| compound | space group | functional | remark | result |
|---|---|---|---|---|
| BaHfSe₃ (barium hafnium selenide) | Pnma, No. 62 | HSE06 | - | computed minimum vertical gap between the valence and conduction bands 1.60 eV; computed Eg (with SOC) 1.38 eV |
| Ca₂GeO₄ | Fd-3m, No. 227 | HSE06 | - | computed minimum vertical gap between the valence and conduction bands 4.16 eV |
| LiNbO3-type MgSnO₃ | - | HSE06 | - | computed minimum vertical gap between the valence and conduction bands 4.26 eV |
| SrSnO2 | Pmmn | HSE06+D3 | - | computed minimum vertical gap between the valence and conduction bands 1.89 eV; computed Eg (with SOC) 1.78 eV; ρ_calc 4.97 g/cm³; energy relative to competing phases 215 meV/atom |
| Li₂H₃IO₆ | P2₁/m, No. 11 | HSE06 | - | computed minimum vertical gap between the valence and conduction bands 4.62 eV |
| KNa₂Cu₂AgP₂ | P2/c, No. 13 | r²SCAN | - | computed minimum vertical gap between the valence and conduction bands 0.80 eV |
| Cs2TeI6 | Fm-3m | HSE06 | - | computed minimum vertical gap between the valence and conduction bands 2.22 eV |
| Bi₂(SO₄)₂(S₂O₃) | Cc, No. 9 | HSE06 | - | computed minimum vertical gap between the valence and conduction bands 4.88 eV; computed Eg (with SOC) 3.76 eV |
| Tl₄Y₇UCl₂₈ (thallium yttrium uranium chloride) | P1, No. 1 | HSE06 | - | computed minimum vertical gap between the valence and conduction bands 2.51 eV; computed Eg (with SOC) 2.27 eV |
| RbNaSi₄O₉ | R3, No. 146 | HSE06 | - | computed minimum vertical gap between the valence and conduction bands 5.93 eV |
| Zn₂Be₂TeSe₃ | Pc, No. 7 | HSE06 | - | computed minimum vertical gap between the valence and conduction bands 3.20 eV; computed Eg (with SOC) 3.01 eV |
| TmCu₃I₃Cl₃ | P-31m, No. 162 | HSE06 | 4f levels left out | computed minimum vertical gap between the valence and conduction bands 3.14 eV; computed Eg (with SOC) 2.71 eV |